DFT results

r2SCAN gives GeS2 in I-42d (-2.4% uniaxial strain along [110]) (remark: without LO-TO splitting) an ω_max(Γ) of 404 cm-1.
PBEsol gives InNi2Au3 in P-6m2, No. 187 a lowest ω_opt(Γ) (< 0 if imaginary) of 35.69 cm-1.